Calculated properties

Compound & Symmetry & Theory & Remark & ΔE_mix vs. P-1 SbI3Cl8 and P-1 SbI3F8 [meV/atom] \\
\hline
SbI3Cl2F6 & P-1 & r2SCAN+rVV10 & doubtful: it includes the strain energy of another functional's geometry & 33.11 \\